rock-salt nickel oxide, point defect Br_{O}, substituted fraction x = 1/16 by r2SCAN (remark: not the ground state) -> total magnetization of the cell 31 μB, largest single-site spin moment (m_max) 1.702 μB